## IrZrP(1 0 0) surface [Pnma], 9.7-Å-thick slab
optB88-vdW results
DOS within ~0.2 eV of E_F: 0.438 states/eV per atom

## IrCuGeS4 [Imma], neutral S vacancy (next to 1 Cu, 1 Ge and 2 Ir), 28-atom simulation cell, with respect to the elemental phases
r²SCAN results
formation energy E_f: 3.30 eV

## 1T-ZrTe2, Cr-for-Zr substitution, 1 of 9 replaced
r2SCAN+rVV10 results
DOS within ~0.4 eV of E_F: 0.224 states/eV per atom
spin polarisation in the vicinity of the Fermi level: 5.28 %
total spin magnetic moment of the cell: 2.866 μB
largest local magnetic moment (spin contribution): 3.215 μB

## NiSe [R-3m], sheet, 2 layers
r²SCAN results
calculated VBM–CBM gap: 0.00 eV

## W2Ta2SSe7 [Pm], Sc-for-W substitution (next to 2 S and 4 Se), 1 of 8 replaced
HSE06 results
DOS within ~0.4 eV of E_F: 0.266 states/eV per atom

## RbLiZnO2 [I-4m2], Cd substituting for Li, 1 in 5
r²SCAN results
cell parameter a: 3.579 Å
unit-cell edge length c: 11.79 Å
⟨d⟩ from the doped site to its 4 NNs: 2.239 Å
per-atom volume change ΔV/V_0: 8.003 %

## IrNbSr(1 0 0) surface [P4/nmm], 9.1-Å-thick slab
r²SCAN results
E_vac − E_F: 3.21 eV

## Rh2Zn [I4/mmm]
r²SCAN results
formation energy: -0.20 eV atom⁻¹

## GaIn6Te4Se3 [Cm]
PBEsol results
cell parameter a: 7.341 Å
length of lattice vector b: 4.223 Å
unit-cell edge length c: 24.11 Å

## Mo2WGe3Si3 [Cm], Nb-for-Mo substitution (next to 6 Ge and 4 Si), 1 of 6 replaced
HSE06 results
energy of substitution: -0.11 eV

## ordered Mg0.5Hg0.5S [I-42d], As-for-S substitution, 1 of 16 replaced
PBEsol results
remark: doubtful
total spin magnetic moment of the cell: 0.110 μB
largest local magnetic moment (spin contribution): 0.036 μB

## Nb2Ti2C3N(11-20) surface [R-3m], 6.2-Å-thick slab
PBEsol results
E_vac − E_F: 3.96 eV